Calculated properties

With PET-MAD-S 1.6 (machine-learned potential), we obtain for InNbO4 (space group No. 30) an average lattice thermal conductivity at 300 K of 8.200 W m-1 K-1 and an orientation-averaged phonon thermal conductivity at 300 K for isotopically pure material of 8.205 W m-1 K-1.
Calculations on In2GaAlP4 (space group I-42m) with PET-MAD-S 1.6 (machine-learned potential) yield an average lattice thermal conductivity at 300 K of 33.59 W m-1 K-1, a 300 K lattice thermal conductivity (LTC) transverse to the c axis of 35.25 W m-1 K-1, a lattice thermal conductivity κ_L along c at 300 K of 30.27 W m-1 K-1 and an orientation-averaged phonon thermal conductivity at 300 K for isotopically pure material of 33.96 W m-1 K-1.